r2SCAN meta-GGA predicts that the (0001) surface of Cu3Mg2Y3 [P6_3/mcm, hexagonal] has an OH adsorption energy (r2SCAN) of -2.91 eV, an E_ads(Cl) from r2SCAN of -3.30 eV and a r2SCAN adsorption energy of Cl relative to that of OH of -0.391 eV.